{"compound": "Ag3H3Pd4", "space_group": "R-3m", "method": "r2SCAN+rVV10", "calculated density [g cm⁻³]": 10.69, "decomposition energy ΔEd (compound minus competing phases) [meV per atom]": 27, "energy of cohesion [eV atom⁻¹]": 3.50, "electronic DOS g(EF) [per eV per atom]": 0.25}
{"compound": "Y4Ga2N", "space_group": "I4/mmm", "method": "r2SCAN", "calculated density [g cm⁻³]": 5.18, "decomposition energy ΔEd (compound minus competing phases) [meV per atom]": 83, "energy of cohesion [eV atom⁻¹]": 4.79, "electronic DOS g(EF) [per eV per atom]": 0.44}
{"compound": "Ni7O8V", "space_group": "Fm-3m", "method": "r2SCAN+U", "calculated density [g cm⁻³]": 6.58, "decomposition energy ΔEd (compound minus competing phases) [meV per atom]": 69}
{"compound": "Si4TaW", "space_group": "P4/mmm", "method": "r2SCAN+rVV10", "calculated density [g cm⁻³]": 9.53, "decomposition energy ΔEd (compound minus competing phases) [meV per atom]": 39, "energy of cohesion [eV atom⁻¹]": 6.37, "electronic DOS g(EF) [per eV per atom]": 0.18}
{"compound": "B4BeS7", "space_group": "C2", "method": "r2SCAN", "calculated density [g cm⁻³]": 2.72, "decomposition energy ΔEd (compound minus competing phases) [meV per atom]": 69, "energy of cohesion [eV atom⁻¹]": 4.65}
{"compound": "O7PtRh3", "space_group": "P-1", "method": "r2SCAN", "calculated density [g cm⁻³]": 8.68, "decomposition energy ΔEd (compound minus competing phases) [meV per atom]": 75, "energy of cohesion [eV atom⁻¹]": 4.61}
{"compound": "CuNb2BSe2", "space_group": "P3m1", "method": "r2SCAN", "calculated density [g cm⁻³]": 7.03, "decomposition energy ΔEd (compound minus competing phases) [meV per atom]": 121, "energy of cohesion [eV atom⁻¹]": 5.36, "electronic DOS g(EF) [per eV per atom]": 0.17}
{"compound": "β-O5V2", "space_group": "P21/m", "method": "r2SCAN+U+rVV10", "calculated density [g cm⁻³]": 3.87, "decomposition energy ΔEd (compound minus competing phases) [meV per atom]": 16, "measured": "O5V2 (Pmmn): density 3.36 g/cm³ (293 K)"}
{"compound": "F5HoK2", "space_group": "Pnma", "method": "r2SCAN0", "calculated density [g cm⁻³]": 4.50, "decomposition energy ΔEd (compound minus competing phases) [meV per atom]": -20}
{"compound": "YThB5", "space_group": "P-1", "system": "no spin", "method": "r2SCAN", "calculated density [g cm⁻³]": 6.75, "energy of cohesion [eV atom⁻¹]": 6.46, "electronic DOS g(EF) [per eV per atom]": 0.242}
{"compound": "BeSiN2", "space_group": "P-4m2", "method": "r2SCAN", "calculated density [g cm⁻³]": 3.27, "decomposition energy ΔEd (compound minus competing phases) [meV per atom]": 9, "energy of cohesion [eV atom⁻¹]": 5.90, "measured": "BeSiN2 (wurtzite, P63mc): density 3.12 g/cm³ (pycnometric)"}
{"compound": "BeN4P2", "space_group": "I-42d", "method": "r2SCAN", "calculated density [g cm⁻³]": 3.54, "decomposition energy ΔEd (compound minus competing phases) [meV per atom]": 130, "energy of cohesion [eV atom⁻¹]": 4.97}
{"compound": "CaGeTe2", "space_group": "Pm", "method": "r2SCAN+rVV10", "calculated density [g cm⁻³]": 5.01, "decomposition energy ΔEd (compound minus competing phases) [meV per atom]": 47, "energy of cohesion [eV atom⁻¹]": 3.77}
{"compound": "AgAsCa2Ni2O12V2", "space_group": "I41/acd", "method": "r2SCAN+U", "calculated density [g cm⁻³]": 4.71, "decomposition energy ΔEd (compound minus competing phases) [meV per atom]": -8}
{"compound": "RbAu2In3", "space_group": "P-3m1", "method": "r2SCAN", "calculated density [g cm⁻³]": 7.58, "energy of cohesion [eV atom⁻¹]": 2.75, "electronic DOS g(EF) [per eV per atom]": 0.27}
{"compound": "Be3Sc4Si5", "space_group": "P-6m2", "method": "r2SCAN", "calculated density [g cm⁻³]": 3.12, "decomposition energy ΔEd (compound minus competing phases) [meV per atom]": 6, "energy of cohesion [eV atom⁻¹]": 4.86, "electronic DOS g(EF) [per eV per atom]": 0.30}
{"compound": "Ir5Al3", "space_group": "P4/mmm", "method": "r2SCAN", "calculated density [g cm⁻³]": 15.76, "decomposition energy ΔEd (compound minus competing phases) [meV per atom]": 161, "energy of cohesion [eV atom⁻¹]": 6.42, "electronic DOS g(EF) [per eV per atom]": 0.67}
{"compound": "HfNi2S4", "space_group": "I41/a", "method": "r2SCAN", "calculated density [g cm⁻³]": 6.20, "decomposition energy ΔEd (compound minus competing phases) [meV per atom]": 72, "energy of cohesion [eV atom⁻¹]": 4.91}
{"compound": "B2Be2O5", "space_group": "Imm2", "method": "r2SCAN", "calculated density [g cm⁻³]": 3.13, "decomposition energy ΔEd (compound minus competing phases) [meV per atom]": 120, "energy of cohesion [eV atom⁻¹]": 6.44}
{"compound": "Sc2Te3", "space_group": "C2/m", "method": "optB86b-vdW", "calculated density [g cm⁻³]": 5.39, "decomposition energy ΔEd (compound minus competing phases) [meV per atom]": 129, "electronic DOS g(EF) [per eV per atom]": 0.26, "measured": "Sc2Te3 (phase not stated): density 5.29 g/cm³"}
{"compound": "AlCuS2", "space_group": "P-4m2", "method": "r2SCAN", "calculated density [g cm⁻³]": 3.50, "decomposition energy ΔEd (compound minus competing phases) [meV per atom]": 13, "energy of cohesion [eV atom⁻¹]": 4.31, "measured": "AlCuS2 (chalcopyrite, I-42d): density 3.47 g/cm³"}
{"compound": "anti-bixbyite Mg3P2", "method": "r2SCAN", "calculated density [g cm⁻³]": 2.07, "decomposition energy ΔEd (compound minus competing phases) [meV per atom]": -212, "energy of cohesion [eV atom⁻¹]": 3.20, "measured": "density 2.055 g/cm³"}
{"compound": "Fe4Ni3", "space_group": "P-1", "method": "r2SCAN", "calculated density [g cm⁻³]": 8.41, "decomposition energy ΔEd (compound minus competing phases) [meV per atom]": 30, "energy of cohesion [eV atom⁻¹]": 4.71, "electronic DOS g(EF) [per eV per atom]": 0.69}
{"compound": "Hg3O12SrTi4", "space_group": "Im-3", "method": "r2SCAN", "calculated density [g cm⁻³]": 7.76, "decomposition energy ΔEd (compound minus competing phases) [meV per atom]": 41, "energy of cohesion [eV atom⁻¹]": 5.23}